DFT results

| Compound | Space group | Functional | Remark | Formation energy [eV/atom] |
|---|---|---|---|---|
| ordered ZnS0.5Se0.5 | #156 | PBE+D3 | - | -0.81 |
| ordered Sn0.5Ge0.25Si0.25 | #11 | r2SCAN meta-GGA | - | 0.07 |
| SnNiCuAu | #25 | PET-OMat-S (machine-learned potential) | - | -0.03 |
| In2BAlN4 | #82 | SevenNet-l3i5 (machine-learned potential) | - | -0.42 |
| WSSe | #160 | DFT (PBE) | doubtful: it includes the strain energy of another functional's geometry | -0.67 |
| NbSi2C3 | #156 | DFT-LDA | doubtful: it includes the strain energy of another functional's geometry | 0.02 |
| ScLuN2 | #12 | PET-OMAD-S (machine-learned potential) | - | -1.84 |
| NbInBa2O6 | #38 | DFT (PBE) | - | -2.57 |
| Ga2PAs | Cm | RPBE+D3 | doubtful: it includes the strain energy of another functional's geometry | -0.39 |
| CdPbSSe | #25 | PET-OMat-S (machine-learned potential) | - | -0.47 |
| ordered PtGe0.25Si0.75 | #6 | AM05 | doubtful: it includes the strain energy of another functional's geometry | -0.67 |
| ordered K0.5Na0.5MnF3 | #11 | PBE+U | - | -3.00 |
| CrLi2Te2 | #115 | rSCAN | doubtful: it includes the strain energy of another functional's geometry | -0.75 |
| SnC3O8 | #5 | DFT (PBEsol) | - | -1.11 |
| Fe2CuCa2O5 | #65 | PBE+U | - | -2.07 |
| SnCdSeTe | Pm | r2SCAN+rVV10 | - | -0.42 |